According to HSE06, the H-H pair (H_{i}–H_{i}) in quartz-type germanium(IV) oxide (charge +1, spin 1/2, about C1 symmetry, nucleus: Ge with 4 O at 1.73 to 1.74 Å, 3.3 Å from the atom with the most spin) (remark: this charge is never the stable one; the isotropic part lacks core polarization) has an isotropic component of the germanium-73 hyperfine tensor of -30.5 MHz and a b(⁷³Ge) (hyperfine tensor with A∥ = a + 2b) of -1.20 MHz.